Computed values

Formula  Symmetry  System  Functional  Remark  Mean density of states in a window of roughly ±0.2 eV centred on E$_F$ [states/eV per atom]
Cu3 Mg3 Y1  -  slab model of the (0001) surface, with a thickness of about 9 Å, orientation given in the ordered crystal's own axes  HSE12s  -  0.491
Al1 Cu3 Ni4  I4/mmm  (100) facet, slab thickness = 7.2 Å  DFT-r2SCAN  -  0.723
Al3 Co2 Ti1  P4/mmm  (110) facet, slab thickness = 9.9 Å  DFT-HSE06  -  0.483
VHfNbC3  P3m1  (11-20) surface, 7.8 Å film  DFT-HSE06  -  0.236
Ba2 Ni1 Zn1  R3m  (11$\bar{2}$0) facet, slab thickness = 6.5 Å  r2SCAN+rVV10  -  0.892
P1 Pd1 Sr1  I4$_1$md  (100) facet, slab thickness = 10.5 Å  DFT (LDA)  -  0.513
Pb8 Te1  -  slab model of the (001) surface, ~10 Å thick  WC  -  0.502
Ba1 Bi1 Cu1  I4$_1$md  (100) facet, slab thickness = 9.4 Å  DFT-r2SCAN  -  0.284
TiPt3  I4/mmm  (100) surface, 9.7 Å film  DFT-HSE06  -  0.439
Pd5 Se1  C2/m  (100) facet, slab thickness = 15.4 Å  DFT-r2SCAN  -  0.879
hexagonal ZrO  -  -  DFT-PBEsol  -  0.052
Pd4 V1 W1  P4/mmm  (110) facet, slab thickness = 3.9 Å  DFT-PBEsol  doubtful  1.007